Computed values

crystal & symmetry & case & functional & remark & result \\
\hline
triclinic TiZn12Ge5O24 & P1 & - & r²SCANh & - & cell volume per atom 13.3 A^3/atom \\
tetragonal YNb2Ga4 intermetallic & I4/mmm & (101) face & RPBE & on (101), next to Ga, Nb and Y & RPBE energy barrier for dissociative chemisorption of N2(g) 1.45 eV; RPBE energy barrier for N2 dissociation from the molecularly adsorbed state 1.94 eV; N2 dissociation TS energy (RPBE) 1.45 eV; RPBE energy of N2 fragments coadsorbed on neighboring sites -0.32 eV \\
double perovskite barium indium tantalate & - & - & r2SCAN & - & formation energy -2.99 eV atom⁻¹ \\
orthorhombic MnOs3 intermetallic & Pmmm & - & r2SCAN & - & K_0 318 GPa \\
orthorhombic Ba2Ir2O7 (barium iridium oxide) & Imm2 & - & r2SCAN & - & density 8.42 g/cc; formation energy with respect to competing phases 219 meV/atom; energy of cohesion 5.00 eV atom⁻¹; total DOS at the Fermi energy 0.56 per eV per atom \\
orthorhombic V3CAs & Cmcm & - & r²SCAN+rVV10 & - & modulus of rigidity (G) 89 GPa; elastic modulus (E) 234 GPa \\
rhombohedral titanium disulfide & R-3m & scheme: MBD-FI, parts: layers & HSE06 without dispersion (on r²SCAN+rVV10's structures) & - & HSE06 exfoliation energy without dispersion correction -2.1 meV/Å^2 \\
tetragonal MgHg4In2Te8 (magnesium mercury indium telluride) & I-4m2 & - & r²SCAN+rVV10 & - & K_0 34 GPa \\
rhombohedral neodymium gallium borate (01-12) surface & R32 & - & r2SCAN & - & specific surface energy 1.57 J/m2 \\
La3Al4Si6 & P-3m1 & (0001) surface & r2SCAN & - & specific surface energy 0.89 J/m2 \\
cubic Sc2RhIn intermetallic & Fm-3m & (110) face & the study of adsorption in HSE06 (starting from r²SCAN's structures) & - & O adsorption energy (HSE06) -2.372 eV \\
monoclinic SrTbF5 (strontium terbium fluoride) & P21/c & - & r2SCAN & - & cell volume per atom 14.1 A^3/atom \\
spinel iron orthogermanate (001) surface & - & - & r²SCAN+U & - & adsorption energy for H2O bound to a cationic metal or metalloid centre -0.68 eV; adsorption energy for CO bound to a cationic metal or metalloid centre -0.51 eV; CO adsorption energy minus H2O adsorption energy on a metal/metalloid cation 0.18 eV \\
orthorhombic Rb2Al2Sb3 (rubidium aluminum antimonide) & Pbca & - & r²SCAN+rVV10 & - & formation energy -0.28 eV atom⁻¹ \\
trigonal Ba2NiOsO6 (barium nickel osmium oxide) & P-3m1 & - & r2SCAN & - & K_0 130 GPa \\
monoclinic AgCdInS3 (silver cadmium indium sulfide) & Cc & (110) face & r²SCAN+rVV10 & - & specific surface energy 0.54 J/m2 \\
Sc15In16SbO48 & R3 & - & r²SCANh & - & calculated E_gap 2.67 eV \\
cubic Pd3Ga7 intermetallic & Im-3m & - & r2SCAN & - & formation energy -0.42 eV atom⁻¹ \\
orthorhombic Al4SiC4 & Pnma & - & r2SCAN & - & formation energy -0.20 eV atom⁻¹ \\
orthorhombic TaPd2 intermetallic & Immm & (001) face & r2SCAN & - & specific surface energy 2.15 J/m2 \\
orthorhombic Ba2CdAs2 (barium cadmium arsenide) & Cmc21 & (021) face & r2SCAN & - & specific surface energy 0.61 J/m2 \\
cubic Laves phase Ni2Hf & - & - & r2SCAN & - & formation energy -0.46 eV atom⁻¹ \\
tetragonal Sc4NiAg3 intermetallic & P4/mmm & - & r2SCAN & - & cell volume per atom 18.8 A^3/atom \\
trigonal BiSnTe3 (bismuth tin telluride) & P-31m & (0001) face & r²SCAN+rVV10 & - & valence band maximum below the vacuum level 5.14 eV \\